Simulation summary

crystal, symmetry, case, method, remark, result
amorphous In-Ga mixed oxide with a molar In-to-Ga ratio of 1:2, -, "O atom (neighbours Ga at 1.85 Å (which has 4 O), Ga at 1.89 Å (4 O), In at 2.45 Å (5 O)), defect-free, quenched sample 8, 1 eV broadening, energy scale calibrated to ZnO's measured peak", r2SCAN with a full core hole, not checked against measurements; a learned potential made the glass, peak cross-section of the O K-edge absorption (1st of 3 peaks) 1.22 Mb; peak cross-section of the O K-edge absorption (2nd of 3 peaks) 1.01 Mb; peak cross-section of the O K-edge absorption (3rd of 3 peaks) 0.41 Mb
amorphous Ga-Zn mixed oxide with a molar Ga-to-Zn ratio of 1:2, -, "Ga atom (bonded to 4 O; 3.78 Å from the defect) at an O vacancy holding one H (charge +1; as H on metal; the missing O was bonded to 1 Ga and 3 Zn; nearest metals Ga at 1.8 Å, Zn at 2.3 Å, Zn at 2.4 Å, Zn at 2.5 Å and Zn at 3.6 Å)", LAK on r2SCAN geometries, such values missed their lab check; a learned potential made the glass, quadrupole coupling C_Q of ⁷¹Ga -17.0 MHz
an O vacancy near the interface of Al2O3 on As-terminated In0.5Ga0.5As(001), -, "1.8 Å into the amorphous Al2O3 from interface 1, the upper As-terminated (001) face of In0.5Ga0.5As against Al2O3, total charge 0, reaction: the O vacancy + H2 → 2 H on its cations", HISS, one path at one site in one model; an end point may not be fully relaxed; not checked against measurements, reverse barrier 1.93 eV
wurtzite OZn, "P63mc, hexagonal", "substitutional gallium on the zinc site complexed with a missing oxygen atom, net spin 1 μB at charge +2 and 0 μB at charge +1", r2SCAN + one-dimensional multiphonon theory with HSE06 coupling, "one charge is never the lowest (negative U); the pair isn't bound at some charges; one charge would lose its carrier to a band; near or past the s-wave limit, so it only shows fast capture; such values missed their lab check badly, and real capture can be far faster", direct multiphonon capture cross-section at 300 K (electron capture at charge +2) 3e-12 cm²